Calculated properties

| Compound | Case | Method | Remark | Result |
|---|---|---|---|---|
| amorphous HfO2 and amorphous SiO2 between TiN(001) electrodes with 1.7 more O per nm² | O atom (bonded to 4 Hf at 2.08 to 2.49 Å; 3.6 Å from the defect's centre; 4.1 Å into the amorphous HfO2 from the electrode's outer plane) at interstitial N (2.1 Å into the amorphous HfO2 from the electrode's outer plane) in a stack | PBEsol ΔSCF on r2SCAN geometries | atoms' shifts narrowly missed their lab check; one small model of the interface; includes a wider rearrangement of the stack; the shift's zero is unsure by a few tenths of an eV | core-level O 1s binding-energy shift (relative to the mean line 3 to 5.5 Å from the metal in the amorphous HfO2 without the defect) -0.42 eV; initial-state part of the O 1s shift (relative to the mean line 3 to 5.5 Å from the metal in the amorphous HfO2 without the defect) -0.35 eV; final-state (screening) part of the O 1s shift (relative to the mean line 3 to 5.5 Å from the metal in the amorphous HfO2 without the defect) -0.07 eV |
| AlN(0001) surface with 3/4 of the topmost Al atoms terminated by NH2 and the remaining 1/4 by NH3 | O atom (bonded to Mo; accepting an H bond from N; one of 2 alike) of intact adsorbed MoO2Cl2, areal coverage of 1.00 per square nanometer | HSE06 ΔSCF on r2SCAN+rVV10 geometries | its lab check passed, but had no case like this; the slab has an unscreened polarization field; the slab's own field lowers the top's lines by roughly 0.55 eV against the substrate's; less sure, as electrons probably drifted into a level that the hole pulls down | core-level O 1s binding energy (from the vacuum level of the adsorbate-free surface, calibrated to one measured line) 535.35 eV |
| non-crystalline SiO2 bearing 4.1 surface OH groups per nm² | reaction O-H* + SiH2(NEt2)2 → O-SiH(NEt2)2* + H2 (first ligand exchange), computational cell spanning 1.45 nm^2 | transition-state theory on rev-vdW-DF2//r2SCAN+rVV10 | r2SCAN+rVV10 missed its lab check on barriers; one patch of a glass that a learned potential made | log10 of the rate constant of crossing the barrier in s⁻¹ (from the adsorbed state, 100 °C) -4.8; log10 of the rate constant of crossing the barrier in s⁻¹ (from the adsorbed state, 200 °C) -1.2; log10 of the rate constant of crossing the barrier in s⁻¹ (from the adsorbed state, 300 °C) 1.1; log10 of the rate constant of crossing the barrier in s⁻¹ (from the adsorbed state, 400 °C) 2.8 |
| an isolated pair of neutral Li and Nb atoms | lowest electronic state found, relative to the separate atoms | scalar-relativistic MP2 | not checked against measurements | interaction energy (0.35 Å apart) 780.6 eV; interaction energy (0.4 Å apart) 559.4 eV; interaction energy (0.45 Å apart) 406.5 eV; interaction energy (0.5 Å apart) 300.3 eV; interaction energy (0.6 Å apart) 172.9 eV; interaction energy (0.7 Å apart) 105.8 eV |